DFT results

Formula  Symmetry  System  Method  Remark  Result
YBi2O4Br  P4/mmm  -  DFT-r2SCAN  -  formation enthalpy -2.2 eV atom⁻¹
ZnBeTe2  P-4m2  electrons  r2SCAN+SOC  -  maximum S²σ/τ at 300 K 13 ×10¹⁰ W/(m K² s); maximum S²σ/τ at 600 K 45 ×10¹⁰ W/(m K² s); maximum S²σ/τ at 900 K 87 ×10¹⁰ W/(m K² s)
monoclinic Na₂CeCdO₄  P2/m  -  DFT-r2SCAN  without LO-TO splitting  highest optical phonon frequency at Γ 518 cm-1
monoclinic LiInSi₂O₆  C2/c  calculated at 300 K  DFT-r2SCAN  -  frequency at 50% cumulative lattice thermal conductivity for 100 nm grains 93 cm-1; frequency at 90% cumulative lattice thermal conductivity for 100 nm grains 284 cm-1
tetragonal BaGaAlS₄  P4/nbm  calculated at 600 K  r2SCAN+rVV10  -  median mean free path Λ of thermal energy carriers 7.9 nm; median group speed of heat-conducting phonon modes 2.4 km/s; median phonon scattering time for heat-carrying modes 3.9 ps
ε-TiO  -  -  DFT-r2SCAN  -  maximum phonon energy 76 meV
hexagonal WMo₃Se₂S₆  P6̄m2  calculated at 300 K  r2SCAN+rVV10  -  lattice component of thermal conductivity (κ_l) 68 W m-1 K-1; isotopically pure κ_ph 84 W m-1 K-1; phonon thermal conductivity κ_ph in grains of size 100 nm 24 W m-1 K-1; lattice thermal diffusivity 36 mm²/s; volumetric heat capacity at constant volume 1.91 MJ/(m³ K); heat-capacity-weighted mean anharmonic linewidth relative to frequency (%) 0.21
CaTiTeO6  P-31c  at 300 K  DFT-r2SCAN  -  phonon frequency at which cumulative κ_lat reaches 50% of the total 70 cm-1; phonon frequency at which cumulative κ_lat reaches 90% of the total 172 cm-1